Simulation summary

bare (0001) face of ruthenium, reaction TiBr4 → TiBr3* + Br*, 1.01 nm² cell, gas at 10 Pa by transition-state theory on r2SCAN+rVV10 (remark: this method missed its lab check on sticking probabilities; a higher saddle may lie on the way; other bonds change too; the adsorbed molecule has a nearly broken bond; the product can fall back, so it assumes a further step that takes 1 s) → log10 of the net rate per site in s⁻¹ at 150 °C, for this reaction in the absence of competing ones 2.2, log10 of the net rate per site in s⁻¹ at 250 °C, for this reaction in the absence of competing ones 1.7, log10 of the net rate per site in s⁻¹ at 350 °C, for this reaction in the absence of competing ones 1.4, log10 of the net rate per site in s⁻¹ at 450 °C, for this reaction in the absence of competing ones 1.2
methylated amorphous SiO2 with 2.8 Si-CH3/nm² and 1.4 OH/nm² (model of SiOCH), reaction C-H* + RuO4 → C-(RuO4·H)* at a full inhibitor layer of HCOOH (bound by HCOOH + OH* → CHO2* + H2O; 1.4 per nm²), 1.45 nm² cell, gas at 10 Pa by transition-state theory on optB88-vdW//r2SCAN+rVV10 (remark: not checked against measurements; one patch of a glass that a learned potential made; the slab may have a lower form; with estimated vibrations) → log10 of the net rate per site in s⁻¹ at 150 °C, for this reaction in the absence of competing ones -8.1, log10 of the net rate per site in s⁻¹ at 250 °C, for this reaction in the absence of competing ones -6.5, log10 of the net rate per site in s⁻¹ at 350 °C, for this reaction in the absence of competing ones -5.6
non-crystalline Al2O3 with 7.2 surface OH groups per square nanometer, reaction O-H* + AlMe3 → O-AlMe2* + CH4 (AlMe3 = trimethylaluminium) at a full inhibitor layer of acetic acid (bound by AcOH + OH* → C2H3O2* + H2O; 5.4 per nm²), less one molecule per cell,, 1.11 nm² cell, gas at 10 Pa by transition-state theory on HSE06-D3(BJ)//r2SCAN+rVV10 (remark: not checked against measurements; an unconfirmed saddle; one patch of a glass that a learned potential made; the reference layer relaxed to a lower form; the slab has a lower form; with estimated vibrations) → log10 of the net rate per site in s⁻¹ at 150 °C, for this reaction in the absence of competing ones 0.3, log10 of the net rate per site in s⁻¹ at 250 °C, for this reaction in the absence of competing ones 1.7, log10 of the net rate per site in s⁻¹ at 350 °C, for this reaction in the absence of competing ones 1.1
a-Si3N4 slab terminated by NH2 (4.3 nm⁻²) and NH (4.3 nm⁻²), reaction N-H* + SiHCl3 → N-SiCl3* + H2, 1.16 nm² cell, gas at 10 Pa by transition-state theory on optB88-vdW//r2SCAN+rVV10 (remark: r2SCAN+rVV10 missed its lab check on sticking probabilities; includes a surface proton's move; its edge-sharing tetrahedra may be unusually reactive; one patch of a glass that a learned potential made; other bonds change too; the slab has a lower form; with estimated vibrations) → log10 of the net rate per site in s⁻¹ at 150 °C, for this reaction in the absence of competing ones -1.6, log10 of the net rate per site in s⁻¹ at 250 °C, for this reaction in the absence of competing ones -1.5, log10 of the net rate per site in s⁻¹ at 350 °C, for this reaction in the absence of competing ones -1.5, log10 of the net rate per site in s⁻¹ at 450 °C, for this reaction in the absence of competing ones -1.4
Si(100)-2×1:H, with a single H on every dimer atom, reaction Si-H* + MoCl5 → Si-MoCl4* + HCl, 1.18 nm² cell, gas at 10 Pa by transition-state theory on rev-vdW-DF2//r2SCAN+rVV10 (remark: this method missed its lab check on sticking probabilities; with estimated vibrations) → log10 of the net rate per site in s⁻¹ at 150 °C, for this reaction in the absence of competing ones -0.8, log10 of the net rate per site in s⁻¹ at 250 °C, for this reaction in the absence of competing ones -0.7, log10 of the net rate per site in s⁻¹ at 350 °C, for this reaction in the absence of competing ones -0.6, log10 of the net rate per site in s⁻¹ at 450 °C, for this reaction in the absence of competing ones -0.5
non-crystalline HfO2 with 6.7 surface OH groups per square nanometer, reaction Hf(NMe2)4 → Hf(NMe2)3* + NMe2* (Hf(NMe2)4 = tetrakis(dimethylamido)hafnium), 1.19 nm² cell, gas at 10 Pa by transition-state theory on r2SCAN+rVV10 (remark: this method missed its lab check on sticking probabilities; crowded by its periodic images; includes a rearrangement of the surface; one patch of a glass that a learned potential made; the product can fall back, so it assumes a further step that takes 1 s; with estimated vibrations) → log10 of the net rate per site in s⁻¹ at 150 °C, for this reaction in the absence of competing ones -11.5, log10 of the net rate per site in s⁻¹ at 250 °C, for this reaction in the absence of competing ones -10.0, log10 of the net rate per site in s⁻¹ at 350 °C, for this reaction in the absence of competing ones -11.6, log10 of the net rate per site in s⁻¹ at 450 °C, for this reaction in the absence of competing ones -12.9
bare (110) face of tungsten, reaction [C5H4N]* + Hf(OtBu)4 → OtBu* + [C5H4N]Hf(OtBu)3* (Hf(OtBu)4 = tetrakis(tert-butoxo)hafnium) at a full inhibitor layer of pyridine (bound by pyridine → C5H4N* + ½ H2; 4.7 per nm²), less one molecule per cell,, 1.48 nm² cell, gas at 10 Pa by transition-state theory on optB88-vdW//r2SCAN+rVV10 (remark: not checked against measurements; from a constrained structure, not a true saddle; the final products' energy is unknown; with estimated vibrations) → log10 of the net rate per site in s⁻¹ at 150 °C, for this reaction in the absence of competing ones -39.8, log10 of the net rate per site in s⁻¹ at 250 °C, for this reaction in the absence of competing ones -33.6, log10 of the net rate per site in s⁻¹ at 350 °C, for this reaction in the absence of competing ones -29.3
clean (100) surface of TiN, reaction MoCp2H2 → C10H11Mo* + H* (by C-H scission, with the H going to the surface's N; MoCp2H2 = bis(cyclopentadienyl)dihydridomolybdenum), 1.16 nm² cell, gas at 10 Pa by transition-state theory on r2SCAN+rVV10 (remark: this method missed its lab check on sticking probabilities; a higher saddle may lie on the way; crowded by its periodic images; the adsorbed molecule has a nearly broken bond; the product can fall back, so it assumes a further step that takes 1 s; with estimated vibrations) → log10 of the net rate per site in s⁻¹ at 150 °C, for this reaction in the absence of competing ones -12.3, log10 of the net rate per site in s⁻¹ at 250 °C, for this reaction in the absence of competing ones -9.8, log10 of the net rate per site in s⁻¹ at 350 °C, for this reaction in the absence of competing ones -8.1, log10 of the net rate per site in s⁻¹ at 450 °C, for this reaction in the absence of competing ones -6.9
amorphous WO3 with 4.1 OH per nm² (a model of tungsten's native oxide), reaction Hacac → acac* + H* (by O-H scission; Hacac = acetylacetone (enol)), 1.46 nm² cell, gas at 10 Pa by transition-state theory on r2SCAN+rVV10 (remark: this method missed its lab check on sticking probabilities; from a constrained structure, not a true saddle; one patch of a glass that a learned potential made; the product can fall back, so it assumes a further step that takes 1 s; with estimated vibrations) → log10 of the net rate per site in s⁻¹ at 150 °C, for this reaction in the absence of competing ones 0.0, log10 of the net rate per site in s⁻¹ at 250 °C, for this reaction in the absence of competing ones -2.8, log10 of the net rate per site in s⁻¹ at 350 °C, for this reaction in the absence of competing ones -4.7, log10 of the net rate per site in s⁻¹ at 450 °C, for this reaction in the absence of competing ones -6.1
Cu2O(100) with 5.6 bridging OH/nm² (model of native copper oxide), reaction Ru(acac)2(CO)2 → Ru(acac)(CO)2* + acac* (Ru(acac)2(CO)2 = bis(acetylacetonato)dicarbonylruthenium), 1.43 nm² cell, gas at 10 Pa by transition-state theory on optB88-vdW//r2SCAN+rVV10 (remark: r2SCAN+rVV10 missed its lab check on sticking probabilities; a lower path may exist; the product can fall back, so it assumes a further step that takes 1 s; with estimated vibrations) → log10 of the net rate per site in s⁻¹ at 150 °C, for this reaction in the absence of competing ones -13.2, log10 of the net rate per site in s⁻¹ at 250 °C, for this reaction in the absence of competing ones -13.9, log10 of the net rate per site in s⁻¹ at 350 °C, for this reaction in the absence of competing ones -14.3, log10 of the net rate per site in s⁻¹ at 450 °C, for this reaction in the absence of competing ones -14.6
bare (111) face of copper, reaction PhPO3H2 → C6H6O3P* + H* (by O-H scission; PhPO3H2 = phenylphosphonic acid), 0.88 nm² cell, gas at 10 Pa by transition-state theory on optB88-vdW//r2SCAN+rVV10 (remark: r2SCAN+rVV10 missed its lab check on sticking probabilities; assumes that the H is carried off) → log10 of the net rate per site in s⁻¹ at 150 °C, for this reaction in the absence of competing ones 4.3, log10 of the net rate per site in s⁻¹ at 250 °C, for this reaction in the absence of competing ones 4.3, log10 of the net rate per site in s⁻¹ at 350 °C, for this reaction in the absence of competing ones 4.2, log10 of the net rate per site in s⁻¹ at 450 °C, for this reaction in the absence of competing ones 4.0
non-crystalline TiO2 with 4.1 surface OH groups per square nanometer, reaction O-H* + Ru(tmm)(CO)3 → O-Ru(CO)3(tmm·H)* (Ru(tmm)(CO)3 = tricarbonyl(trimethylenemethane)ruthenium) at a full inhibitor layer of acetic acid (bound by AcOH + OH* → C2H3O2* + H2O; 4.1 per nm²), less one molecule per cell,, 1.46 nm² cell, gas at 10 Pa by transition-state theory on optB88-vdW//r2SCAN+rVV10 (remark: not checked against measurements; one patch of a glass that a learned potential made; the product can fall back, so it assumes a further step that takes 1 s; with estimated vibrations) → log10 of the net rate per site in s⁻¹ at 150 °C, for this reaction in the absence of competing ones -2.6, log10 of the net rate per site in s⁻¹ at 250 °C, for this reaction in the absence of competing ones -3.5, log10 of the net rate per site in s⁻¹ at 350 °C, for this reaction in the absence of competing ones -5.1